First-principles data

SnSi<sub>4</sub>C<sub>3</sub>Ge<sub>2</sub> in P3m1 / GFN1-xTB (tight binding) / DOS near E<sub>F</sub> (about ±0.4 eV) 0.112 states/eV per atom / isotropic shear modulus μ (Hill approximation) 50.55 GPa / Young's modulus E in the Hill approximation 132.1 GPa / elastic stiffness constant C<sub>11</sub> 181.1 GPa / elastic stiffness constant C<sub>12</sub> 68.26 GPa / elastic stiffness constant C<sub>13</sub> 72.91 GPa
GeSb2Te4 in R-3m / DFT (r2SCAN) / DOS near E<sub>F</sub> (about ±0.4 eV) 0.447 states/eV per atom
Y<sub>2</sub>AlSi<sub>2</sub> in C2/m, neutral Vac<sub>Al</sub>, supercell size: 35 atoms / DFT (PBE) / DOS near E<sub>F</sub> (about ±0.4 eV) 0.511 states/eV per atom
ω-WB<sub>2</sub>, C<sub>B</sub> (site 1 of 3), 1 in every 32 substituted / DFT (PBE) / DOS near E<sub>F</sub> (about ±0.4 eV) 0.288 states/eV per atom